## the second intermediate in the aqueous cleavage of the Si-Sb bond of SiH2(OH)-SbH2 (a cluster model of antimony-doped silicon) by HF2⁻, 3 further explicit waters, etchant at 1 mol/L, associative path; at this point: with the bond broken and a new group on the center
B3LYP-D4/C-PCM results
internuclear distance of the scissile Si–Sb bond to the leaving group: 4.137 angstrom
new Si–F bond length: 1.631 angstrom
angle between the newly formed bond and the leaving-group bond: 155 deg

## first transition state in the aqueous oxidation of the Si-Sb bond of SiH2(OH)-SbH2 (a cluster model of antimony-doped silicon) by peracetic acid, 3 further explicit waters, etchant at 1 mol/L, multistep oxidation; at this point: Sb-O forms and O-O breaks
B3LYP-D4/C-PCM results
internuclear distance of the scissile Si–Sb bond to the leaving group: 2.598 angstrom
magnitude of the imaginary wavenumber: 518 cm⁻¹

## second transition state in the aqueous cleavage of the Si-Sb bond of SiH2(OH)-SbH2 (a cluster model of antimony-doped silicon) by HF, 3 further explicit waters, etchant at 1 mol/L, associative path; at this point: Si-Sb breaks
B3LYP-D4/C-PCM results
internuclear distance of the scissile Si–Sb bond to the leaving group: 3.742 angstrom
magnitude of the imaginary wavenumber: 38 cm⁻¹